Computed values

1. amorphous In-Ga-O with In:Ga = 1:2, O atom (neighbours Ga at 1.88 Å (which has 5 O), Ga at 2.08 Å (5 O), In at 2.17 Å (5 O), In at 2.34 Å (5 O); 1.56 Å from the defect) at an O vacancy (charge +2; the missing O was bonded to 2 In and 1 Ga; nearest metals Ga at 2.0 Å, In at 2.1 Å, In at 2.5 Å, In at 3.0 Å and In at 3.2 Å), broadening width 1 eV, energies corrected to reproduce the experimental peak in ZnO: LAK with a full core hole on r²SCAN geometries (remark: such values missed their lab check; a learned potential made the glass) onset of the O K-edge absorption (where the cross-section reaches 0.25 Mb) 532.17 eV, centroid of the O K-edge absorption (over 528 to 548 eV) 538.42 eV, peak energy of the O K-edge absorption (1st of 3 peaks) 535.2 eV, peak energy of the O K-edge absorption (2nd of 3 peaks) 538.8 eV, peak energy of the O K-edge absorption (3rd of 3 peaks) 544.8 eV
2. InGaZnO4 quenched into the amorphous state at 3 K ps⁻¹, O atom (neighbours Ga at 1.89 Å (which has 5 O), Zn at 2.05 Å (4 O), Zn at 2.10 Å (5 O), In at 2.19 Å (4 O)), non-defective cell, melt-quench realization 7, spectrum broadened by 1 eV, photon energies calibrated using the experimental ZnO peak: r²SCAN with half a core hole (remark: such values missed their lab check; a learned potential made the glass) onset of the O K-edge absorption (where the cross-section reaches 0.25 Mb) 531.45 eV, centroid of the O K-edge absorption (over 528 to 548 eV) 538.80 eV, peak energy of the O K-edge absorption (1st of 3 peaks) 535.0 eV, peak energy of the O K-edge absorption (2nd of 3 peaks) 536.8 eV, peak energy of the O K-edge absorption (3rd of 3 peaks) 542.5 eV